DFT results

With DFT (PBEsol), we obtain for the (11-20) face of ordered Ga0.8Al0.2P (R3m) (d_slab = 3.8 Å) an ionization energy of 5.66 eV.
With DFT (PBEsol), we obtain for the (001) face of Au2Y (I4/mmm) (d_slab = 13.4 Å) a computed E_gap of 0.00 eV.
With HSE12, we obtain for the (001) face of α-Gd2S3 (d_slab = 22.6 Å) an electron affinity χ of 3.27 eV.
Calculations on the (110) face of Al4CoRh5 (P4/mmm) (d_slab = 8.3 Å) with vdW-DF yield a computed E_gap of 0.00 eV.